Calculated properties

rearranged form of bare β-Ga2O3(010), then modified (O replaced by 2 Cl: 2.9 per nm²), recoil ejection of Cl from the surface, kick along the outward normal to the Cl atom, which has 1 Cl-Ga bond to the surface and is outermost, 1.37 nm² cell at 0 K, one trajectory after a recoil of 5.041 eV
functional: r2SCAN molecular dynamics
normal kinetic energy of the Cl atom at 10.12 fs: 4.19 eV
normal kinetic energy of the Cl atom at 22.29 fs: 2.80 eV
normal kinetic energy of the Cl atom at 37.25 fs: 1.62 eV
normal kinetic energy of the Cl atom at 55.08 fs: 0.90 eV
normal kinetic energy of the Cl atom at 82.08 fs: 0.47 eV
normal kinetic energy of the Cl atom at 118.08 fs: 0.30 eV